DFT results

InGaZnO4 (P2/m), vanadium (V, which isn't a vacancy) on Ga's site, Ga and Zn ordered in rows, charge 0, spin 1, about Cs symmetry, nucleus: In with 6 O at 2.15 to 2.21 Å, 3.63 Å from the atom with the most spin, mean of 2 alike; DD-PBE0 on HSE06 geometries; ¹¹⁵In nuclear quadrupole coupling constant 150 MHz; spin density integrated over the atom's Voronoi cell 0.002 electrons
Pca2_1 ZrO$_{2}$:Ca with 3.12% Ca on the cation sublattice and 1.56% compensating plus 3.12% uncompensated V_O on the O sublattice, zero stress, single Zr$_{31}$CaO$_{61}$ SQS, homogeneous polarization switching via the tetragonal phase; r²SCAN (remark: not checked against measurements); polarization reversal barrier 34.0 meV per formula unit; energy of the polarization-reversed state with respect to the starting state, for a fixed dopant arrangement 21.0 meV per formula unit; ½ΔP on switching, c-axis component 45.6 μC/cm2
SiH3SiH2 adsorbed on Co/Si-terminated CoSi(100) precovered with 3.2 Me-amd per nm², 1.56 nm² cell, Me-amd: N,N'-dimethylacetamidinate; optB88-vdW//rev-vdW-DF2 (remark: the same calculation in rev-vdW-DF2 missed its lab check on clean surfaces; the layer has a lower arrangement that the search missed); formation energy relative to SiH$_{4}$(g) and H$_{2}$(g) -0.30 eV
the reaction Ru(acac)2(CO)2* → Ru(acac)2(CO)* + CO* on Ru(0001) precovered with 4.4 C2H5 per nm², 1.59 nm² cell, acac: acetylacetonate; r2SCAN+rVV10//rev-vdW-DF2 (remark: the same calculation in rev-vdW-DF2 missed its lab check on clean surfaces' barriers; the layer rearranges into a higher form than its reference, and a lower one may exist; the search may have missed a lower arrangement of the layer); E$_{a}$ from the adsorbed reactant 0.41 eV; ΔE$_{TS}$ relative to the clean surface (gas-phase reference for both) 1.79 eV
HfZrO4 (Pc), Ti on Hf's site next to interstitial H, polar orthorhombic phase, Hf and Zr in alternate (001) planes, charge -3, spin 1, about C1 symmetry, nucleus: Hf with 7 O at 2.06 to 2.23 Å, 3.47 Å from the atom with the most spin; PBEsol on HSE06 geometries (remark: hardly checked against measurements for such a metal; the isotropic part lacks core polarization); A$_{iso}$(¹⁷⁷Hf) 8.04 MHz; axial part (A∥ − A$_{iso}$)/2 of the ¹⁷⁷Hf hyperfine tensor -0.23 MHz
H$_{2}$O* → OH* + H* on ethylbenzene-precovered Mo(321) (1.2 molecules/nm²), 1.67 nm² cell, PhEt: ethylbenzene; optB88-vdW//rev-vdW-DF2 (remark: the same calculation in rev-vdW-DF2 missed its lab check on clean surfaces' barriers; the clean surface's cell may differ in width); ΔE$_{TS}$ relative to the clean surface (gas-phase reference for both) 0.06 eV
a single Mn adatom on monolayer WSe2 under 3% of biaxial tension; transition-state theory on r2SCAN+rVV10 (remark: this method missed its lab check on barriers; may depend on the cell and k-mesh); single-path hopping rate in the most favourable direction at 25 °C 2.2e+07 s⁻¹; single-path hopping rate in the most favourable direction at 100 °C 2.5e+08 s⁻¹; single-path hopping rate in the most favourable direction at 250 °C 3.9e+09 s⁻¹; single-path hopping rate in the most favourable direction at 400 °C 1.8e+10 s⁻¹
α-cristobalite SiO2(101) with 4.9 single silanols per nm², reaction Sn-O-H* + InMe3 → Sn-O-InMe2* + CH4 (next cycle's ligand exchange; following O-H* + SnCl4 → O-SnCl3* + HCl and then O-SnCl3* + H2O → O-SnCl2(OH)* + HCl and then O-SnCl2(OH)* + H2O → O-SnCl(OH)2* + HCl and then O-SnCl(OH)2* + H2O → O-Sn(OH)3* + HCl; the grafted Sn is bonded to one O and one OH of the surface), 1.63 nm² cell; r2SCAN+rVV10 (remark: not checked against measurements; the starting surface has a lower form); adsorption energy E$_{ads}$ of the reactant (negative = exothermic) -1.03 eV
polar o-Hf$_{0.5}$Zr$_{0.5}$O$_{2}$ co-doped on the cation sublattice with Ga (3.12%) and P (3.12%), stress-free, one Hf$_{15}$Zr$_{15}$GaPO$_{64}$ SQS, homogeneous ferroelectric reversal, oxygen shifting across the cation planes via the Pbcm phase; r2SCAN+rVV10 (remark: this method missed its lab check; real films switch at far lower fields); forward-switching intrinsic E$_{c}$, from the steepest gradient of the energy–polarization path 32.9 MV/cm; intrinsic coercive field for backward switching, from the steepest slope of the energy path 32.4 MV/cm
MgO (Fm-3m), scandium substituting for magnesium, charge 0, spin 1/2, about D4h symmetry, nucleus: Sc with 6 O at 2.14 to 2.21 Å, part of the defect and with the most spin; r2SCAN on HSE06 geometries (remark: a mean over unlike nuclei or directions; another electronic state than HSE06's; not a gapped ground state in this method); spin density integrated over the atom's Voronoi cell 0.598 electrons
the first transition state in the aqueous cleavage of the Si-Si bond of Si(OH)3-SiF3 (a cluster model of silicon) by OH⁻, 3 further explicit waters, etchant at 1 mol/L, associative path; at this point: Si-O forms and 2 H transfers; ωB97M-V/SMD//B3LYP-D4; Wiberg bond index of the Si–Si bond to the leaving group 0.78; IAO partial charge of the central Si 1.50 e; IAO charge on the leaving Si 1.54 e; Si-O Wiberg bond order (forming bond) 0.24
a shorted capacitor of polar (Pca21) Hf0.5Zr0.5O2 (111) between Ir(111) electrodes, 6 cation planes thick, ordered alloy, fcc Ir strained to fit the film, abrupt single-domain model, polarization counted from cubic fluorite, with 1/2 H added for each outermost cation at its top interface, polarized toward the top interface; r2SCAN+rVV10 (remark: not checked against measurements); electric field in the film perpendicular to the interfaces (positive in the polarisation direction) -0.6 MV/cm
hexagonal GaN, complex formed by iron substituting for gallium and scandium substituting for gallium, charge 0, spin 5/2, about C1 symmetry, nucleus: Sc with 4 N at 2.05 to 2.07 Å, part of the defect, 3.21 Å from the atom with the most spin; HSE06 (remark: transition-metal guests' couplings missed their lab check); a$_{iso}$(⁴⁵Sc) 3.81 MHz; axial anisotropic part b of the scandium-45 hyperfine tensor (A∥ = a + 2b) -0.52 MHz
combined attack of HF and H3O⁺ in water that cleaves the Nb–N bond of the oxidized niobium nitride surface model NbO(OH)2-NHNbO(OH)2, 3 further explicit waters, etchant at 1 mol/L, its parts already together, a path on which the metal first binds the new group; LC-ωPBE-D3(BJ)/SMD//B3LYP-D4 (remark: this method missed its lab check; the metal has fewer neighbors than in many solids, so may react far more easily than its film; the metal may hold too few waters; ωB97M-V's barriers on metals are below measured ones; forms with a further bridge, which can be much lower, were left out); effective activation Gibbs energy at 25 °C (maximum rise above the lowest preceding minimum, reactants included) 34.4 kJ/mol; log10 of the reaction rate per bond in 1/s from the Eyring equation at 25 °C with the preassociated etchant complex at 1 M 6.8
bare TiO$_{2}$ anatase (101) surface, In atom (bonded to 3 C, and to O of the surface) of intact adsorbed InMe3, coverage = 0.86/nm2; HSE06 ΔSCF on r2SCAN+rVV10 geometries (remark: not checked against measurements); core-level shift (CLS) of In 3d5/2 relative to indium coordinated by 3 C in a free trimethylindium molecule -1.50 eV
SiO$_{2}$/Si(001) under 1.5% biaxial compressive strain, O atom (bonded to 1 H at 1.05 Å and 2 Si at 1.72 Å; bonded to the added H; 4.2 Å into the amorphous SiO2 from the interface) at interstitial H (charge +1; 4.8 Å into the amorphous SiO2 from the interface) in a stack; r2SCAN ΔSCF on HSE06 geometries (remark: atoms' shifts narrowly missed their lab check; one small model of the interface); O 1s BE shift (reference: mean peak position inside the amorphous SiO$_{2}$, defect absent) 2.80 eV